DFT results

At the r2SCAN+rVV10 shifted to the HSE06 gap level, C12H14O16Zn3 [No. 2] shows an onset of direct absorption at 1 per μm of 6.60 eV, a theoretical onset above band gap of 0.08 eV, an onset of direct absorption at 10 per μm of 7.48 eV, a direct absorption at 589 nm of 0.00 per μm and an efficiency of an ideal solar cell 0.5 μm thick by direct absorption of 0.0 %.

At the r2SCAN+rVV10 shifted to the HSE06 gap level, C8H14K2O12 [No. 14] shows an onset of direct absorption at 1 per μm of 6.34 eV, a theoretical onset above band gap of 0.19 eV, an onset of direct absorption at 10 per μm of 7.02 eV, a direct absorption at 589 nm of 0.00 per μm and an efficiency of an ideal solar cell 0.5 μm thick by direct absorption of 0.0 %.

At the r2SCAN+rVV10 shifted to the HSE06 gap level, C14H13NO6Zn [No. 2] shows an onset of direct absorption at 1 per μm of 4.04 eV, a theoretical onset above band gap of 0.04 eV, an onset of direct absorption at 10 per μm of 4.26 eV, a direct absorption at 589 nm of 0.00 per μm and an efficiency of an ideal solar cell 0.5 μm thick by direct absorption of 0.0 %.

According to r2SCAN+rVV10 shifted to the HSE06 gap, C14H19N [No. 2] has an onset of direct absorption at 1 per μm of 4.83 eV, a theoretical onset above band gap of 0.03 eV, an onset of direct absorption at 10 per μm of 5.84 eV, a direct absorption at 589 nm of 0.00 per μm and an efficiency of an ideal solar cell 0.5 μm thick by direct absorption of 0.0 %.

At the r2SCAN+rVV10 shifted to the HSE06 gap level, C8H10N16O5 [No. 15] shows an onset of direct absorption at 1 per μm of 3.11 eV, a theoretical onset above band gap of 0.03 eV, an onset of direct absorption at 10 per μm of 3.34 eV, a direct absorption at 589 nm of 0.00 per μm and an efficiency of an ideal solar cell 0.5 μm thick by direct absorption of 3.3 %.

According to r2SCAN shifted to the HSE06 gap, LiCu2BP2O10H2 [No. 15] has an onset of direct absorption at 1 per μm of 4.28 eV, a theoretical onset above band gap of 0.09 eV, an onset of direct absorption at 10 per μm of 4.43 eV, a direct absorption at 589 nm of 0.00 per μm and an efficiency of an ideal solar cell 0.5 μm thick by direct absorption of 0.0 %.

At the r2SCAN+U shifted to the HSE06 gap level, VMnO4 [No. 74] shows an onset of direct absorption at 1 per μm of 3.04 eV, a theoretical onset above band gap of 0.23 eV, an onset of direct absorption at 10 per μm of 3.40 eV, a direct absorption at 589 nm of 0.00 per μm and an efficiency of an ideal solar cell 0.5 μm thick by direct absorption of 3.7 %.

At the r2SCAN shifted to the HSE06 gap + SOC level, Bi3O4F [No. 15] shows an onset of direct absorption at 1 per μm of 3.32 eV, a theoretical onset above band gap of 0.03 eV, an onset of direct absorption at 10 per μm of 3.93 eV, a direct absorption at 589 nm of 0.00 per μm and an efficiency of an ideal solar cell 0.5 μm thick by direct absorption of 2.1 %.

According to r2SCAN shifted to the HSE06 gap, Ca2Sr2BaF10 [No. 139] has an onset of direct absorption at 1 per μm of 8.79 eV, a theoretical onset above band gap of 0.15 eV, an onset of direct absorption at 10 per μm of 9.73 eV, a direct absorption at 589 nm of 0.00 per μm and an efficiency of an ideal solar cell 0.5 μm thick by direct absorption of 0.0 %.

According to r2SCAN shifted to the HSE06 gap, InPF6 [No. 166] has an onset of direct absorption at 1 per μm of 6.01 eV, a theoretical onset above band gap of 0.32 eV, an onset of direct absorption at 10 per μm of 6.19 eV, a direct absorption at 589 nm of 0.00 per μm and an efficiency of an ideal solar cell 0.5 μm thick by direct absorption of 0.0 %.

According to r2SCAN shifted to the HSE06 gap, LuB6O12H3 [No. 161] has an onset of direct absorption at 1 per μm of 8.45 eV, a theoretical onset above band gap of 0.53 eV, an onset of direct absorption at 10 per μm of 8.95 eV, a direct absorption at 589 nm of 0.00 per μm and an efficiency of an ideal solar cell 0.5 μm thick by direct absorption of 0.0 %.

According to r2SCAN+U shifted to the HSE06 gap, MoTm2SbO8 [No. 65] (remark: 4f levels left out) has an onset of direct absorption at 1 per μm of 3.12 eV, a theoretical onset above band gap of 0.17 eV, an onset of direct absorption at 10 per μm of 3.58 eV, a direct absorption at 589 nm of 0.00 per μm and an efficiency of an ideal solar cell 0.5 μm thick by direct absorption of 3.3 %.

According to r2SCAN shifted to the HSE06 gap, GaLiSiO4 [No. 33] has an onset of direct absorption at 1 per μm of 6.77 eV, a theoretical onset above band gap of 0.54 eV, an onset of direct absorption at 10 per μm of 7.31 eV, a direct absorption at 589 nm of 0.00 per μm and an efficiency of an ideal solar cell 0.5 μm thick by direct absorption of 0.0 %.

According to r2SCAN+rVV10 shifted to the HSE06 gap, CeCaLi2Cl8 [No. 2] has an onset of direct absorption at 1 per μm of 2.93 eV, a theoretical onset above band gap of 0.17 eV, an onset of direct absorption at 10 per μm of 3.45 eV, a direct absorption at 589 nm of 0.00 per μm and an efficiency of an ideal solar cell 0.5 μm thick by direct absorption of 5.0 %.

According to r2SCAN+U+rVV10 shifted to the HSE06 gap, NiO2 [R-3m] has an onset of direct absorption at 1 per μm of 2.89 eV, a theoretical onset above band gap of 0.33 eV, an onset of direct absorption at 10 per μm of 3.06 eV, a direct absorption at 589 nm of 0.00 per μm and an efficiency of an ideal solar cell 0.5 μm thick by direct absorption of 5.1 %.

According to r2SCAN+rVV10 shifted to the HSE06 gap, SrCaBr4 [P2/m] has an onset of direct absorption at 1 per μm of 5.87 eV, a theoretical onset above band gap of 0.32 eV, an onset of direct absorption at 10 per μm of 6.32 eV, a direct absorption at 589 nm of 0.00 per μm and an efficiency of an ideal solar cell 0.5 μm thick by direct absorption of 0.0 %.